First-principles data

antifluorite Rb2O in Fm-3m was studied in r²SCAN, where its lattice constant a equals 6.786 Å. When Rb2O (Fm-3m) is measured, a = 6.74 Å (fluorite, X-ray diffraction).
Within vdW-DF3-opt2, hcp Hf in P63/mmc is found to have a lattice constant a of 3.168 Å and a c-axis lattice parameter of 5.015 Å. When it is measured, a = 3.206, c = 5.087 Å (α, hcp, 298 K).